monoclinic Nb2La2CaBa3O12 (Pm); SCAN+rVV10 (remark: doubtful: it includes the strain energy of another functional's geometry); mixing enthalpy with respect to C2/m Ba2LaNbO6 and C2/m Ca2LaNbO6 20.55 meV/atom
monoclinic Nb2La2Ca3BaO12 (Pm); SCAN+rVV10 (remark: doubtful: it includes the strain energy of another functional's geometry); mixing enthalpy with respect to C2/m Ba2LaNbO6 and C2/m Ca2LaNbO6 19.10 meV/atom